monoclinic Ga6Al2NP7 (Pm), (100) in-plane biaxial strain of -1.6%
functional: rSCAN
calculated minimum direct band gap: 1.005 eV

InGaAlP3 (Imm2), +1% biaxial strain in the (001) plane
functional: HSE06@PBE
calculated minimum direct band gap: 2.214 eV

trigonal ScGaAlN3 (P3m1), sheared by +5.4% between the [1-100] and [11-20] axes
functional: GW (G₀W₀@PBE)
calculated minimum direct band gap: 2.948 eV

tetragonal Ba2ZrTiO6 (P4/mmm), uniaxially strained by +2% along [110]
functional: SCAN
calculated minimum direct band gap: 2.241 eV

orthorhombic KMgHBr2 (Pmmm), using the RbMgHBr2 cell parameters
functional: LDA
calculated minimum direct band gap: 4.072 eV

monoclinic ScGa2Al3N6 (C2/m)
functional: r²SCAN
calculated minimum direct band gap: 3.516 eV

Mo2Te3S, 2D sheet
functional: HSE06@PBE
calculated minimum direct band gap: 1.649 eV

6H-SiC (P6_3mc), initialized in the P63mc phase
functional: PBEsol
calculated minimum direct band gap: 3.018 eV
lab value: SiC (3C, F-43m): smallest direct gap = 6.0 eV (298 K)

tetragonal Ba2CaWS6 (I4/m)
functional: PBEsol
calculated minimum direct band gap: 0.473 eV

orthorhombic InAlPAs (Pmm2), sheared by +1.8% between the [100] and [010] axes
functional: PBEsol
calculated minimum direct band gap: 0.761 eV

rhombohedral La2PbHfO6 (R-3)
functional: HSE03
calculated minimum direct band gap: 3.578 eV

orthorhombic NaLi2F3 (Immm)
functional: PBE
calculated minimum direct band gap: 7.195 eV